With r²SCAN ΔSCF on r²SCAN+rVV10 geometries, we obtain for a Cl atom (bonded to Cl, and to Hf of the surface) of intact adsorbed Cl2 on fluorine-terminated m-HfO2(001) with a bridging F density of 7.6 nm⁻² (coverage 0.95 per nm²) (remark: not checked against measurements; one of several forms of this termination; the surface is metastable, as it has a lower form) an initial-state contribution to the Cl 2p3/2 core-level shift relative to Cl bonded to Cl in gas-phase Cl2 of 1.03 eV.

With r²SCAN ΔSCF on r²SCAN+rVV10 geometries, we obtain for a Cl atom (in Cl3Ti; bonded to Ti; accepting an H bond from O; one of 3 alike) of the adsorbed product of the step O-H* + TiCl4 → O-TiCl3* + HCl on (OH + H)/Si0.5Ge0.5(100) (Si–OH and Ge–H on each dimer, alternate sides of the row) (coverage 0.82 per nm²) (remark: not checked against measurements; one random arrangement of the alloy; the product may have lower forms) a Cl 2p3/2 CLS in the initial-state approximation, relative to Cl bonded to Ti in isolated TiCl4 molecules of -0.65 eV.

With r²SCAN ΔSCF on r²SCAN+rVV10 geometries, we obtain for a Cl atom (bonded to Nb) of intact adsorbed NbCl5 on pristine Rh(111) (coverage 1.01 per nm²) (remark: not checked against measurements; at best metastable, as a reacted form is lower) an initial-state part of the Cl 2p3/2 shift (relative to Cl bonded to Nb in gaseous NbCl5, a mean over 5 such atoms, after adding the adsorbate-free surface's work function) of -1.30 eV.

Calculations on a Cl atom (in Cl3Zr; bonded to Zr) of the adsorbed product of the step O-H* + ZrCl4 → O-ZrCl3* + HCl on hydroxylated hexagonal La2O3(0001) (10.0 OH/nm²) (coverage 0.83 per nm²) with r²SCAN ΔSCF on r²SCAN+rVV10 geometries (remark: not checked against measurements; one of several forms of this termination; the surface is metastable, as it has a lower form; the product may have lower forms) yield a Cl 2p3/2 CLS in the initial-state approximation, relative to Cl bonded to Zr in isolated ZrCl4 molecules of -3.18 eV.